DFT results

Crystal & Space group & Theory & Result \\
\hline
Ba1 F1 N1 Sr1 & R3m, #160 & GGA-PBE & elastic constant C$_{33}$ 71.72 GPa; elastic constant C$_{44}$ 14.93 GPa; VRH Poisson's ratio 0.284; speed of sound (longitudinal, polycrystalline) 4.023 km s⁻¹; transverse elastic wave velocity in the polycrystal 2.209 km s⁻¹; Debye temperature from elastic constants 261.6 K \\
Hf5Se6Te4 & P3m1 & PBE+D3(BJ) & elastic constant C$_{33}$ 47.30 GPa; elastic constant C$_{44}$ 15.70 GPa; VRH Poisson's ratio 0.205 \\
Ta2NbC3 & P-3m1 & GGA-PBE & elastic constant C$_{33}$ 543.0 GPa; elastic constant C$_{44}$ 246.5 GPa \\
SbNbS4 & P-6m2 & PBE+D3(BJ) & elastic constant C$_{33}$ 45.76 GPa; elastic constant C$_{44}$ 3.88 GPa \\
B5 C1 La1 & P4mm, #99 & GGA-PBE & elastic constant C$_{33}$ 531.7 GPa; elastic constant C$_{44}$ 97.60 GPa \\
Co1 Fe2 Ni1 & P4/mmm, #123 & GGA-PBE & elastic constant C$_{33}$ 213.6 GPa; elastic constant C$_{44}$ 105.6 GPa; maximum atom-resolved spin moment 2.743 μB \\
Ba2 Ca1 F6 & P$\bar{3}$m1, #164 & GGA-PBEsol & elastic constant C$_{33}$ 107.2 GPa; elastic constant C$_{44}$ 31.03 GPa \\
TiV3Al2C2 & P3m1 & GGA-PBEsol & elastic constant C$_{33}$ 324.9 GPa; elastic constant C$_{44}$ 147.0 GPa; VRH Poisson's ratio 0.193; speed of sound (longitudinal, polycrystalline) 8.592 km s⁻¹; transverse elastic wave velocity in the polycrystal 5.299 km s⁻¹; Debye temperature from elastic constants 757.9 K \\